Calculated properties

diffusion Monte Carlo on cohesion (with LDA's fixed nodes) predicts that orthorhombic barium orthosilicate has an E_coh (DMC) of 6.05 eV per atom.
diffusion Monte Carlo on cohesion (with LDA's fixed nodes) predicts that K2CaBr4 (Pbam) has an E_coh (DMC) of 3.53 eV per atom.
diffusion Monte Carlo on cohesion (with LDA's fixed nodes) predicts that BaB2S4 (Cc) has an E_coh (DMC) of 4.861 eV per atom.
diffusion Monte Carlo on cohesion (with LDA's fixed nodes) predicts that SbSiSe3 (R-3) has an E_coh (DMC) of 3.30 eV per atom.
diffusion Monte Carlo on cohesion (with LDA's fixed nodes) predicts that LiSiB (P63mc) has an E_coh (DMC) of 4.15 eV per atom.
diffusion Monte Carlo on cohesion (with LDA's fixed nodes) gives strontium hydroxyfluoride (P21/m) an E_coh (DMC) of 4.75 eV per atom.
diffusion Monte Carlo on cohesion (with LDA's fixed nodes) gives LiSiBO4 (I-4) an E_coh (DMC) of 6.16 eV per atom.
diffusion Monte Carlo on cohesion (with LDA's fixed nodes) predicts that MgZr4O9 (C2/m) has an E_coh (DMC) of 7.24 eV per atom.